{"compound": "Al2YLaO6", "space_group": "R32", "system": "-0.5% uniaxial strain along [0001]", "method": "DFT-PBE", "strain energy per atom [meV atom⁻¹]": 0.300, "applied uniaxial stress (σ > 0 for tension) [GPa]": -1.651}
{"compound": "Al8YRb", "space_group": "C2/m", "method": "DFT (LDA)", "DOS near EF (about ±0.2 eV) [states/eV per atom]": 0.274}
{"compound": "SnVTi2Se8", "space_group": "P-3m1", "system": "-1.2% biaxial strain in the (0001) plane", "method": "PBE+D3(BJ)", "unit-cell edge length a [Å]": 3.524, "lattice constant c [Å]": 23.61, "density [g/cm^3]": 5.869, "nearest-neighbor distance averaged over all atoms [Å]": 2.567, "d_min(Se–first shell) [Å]": 2.515, "largest Se–ligand distance in the first coordination shell [Å]": 2.654}
{"compound": "SnCsBrI2 perovskite", "space_group": "P4/mmm", "system": "-1.5% biaxial strain in the (001) plane", "method": "DFT-r2SCAN", "mean biaxial stress (tension positive) [GPa]": -0.765}
{"compound": "Co5RuTaCu", "space_group": "Pmm2", "method": "MACE-MPA-0 (machine-learned potential)", "ΔHf [eV/atom]": 0.0}
{"compound": "ScGe2SbSe5", "space_group": "P3m1", "method": "GW (G0W0 from PBE)", "calculated band-gap energy [eV]": 0.9}
{"compound": "titanium dioxide (TiO2)", "space_group": "P3221", "system": "+1.6% biaxial strain in the (0001) plane, other dimensions held", "method": "GFN1-xTB (tight binding)", "strain energy per atom [meV atom⁻¹]": 3.220, "mean biaxial stress (tension positive) [GPa]": 1.856}
{"compound": "AlB3N4", "space_group": "P-43m", "method": "GW (G0W0 from PBE)", "calculated minimum direct band gap [eV]": 5.121}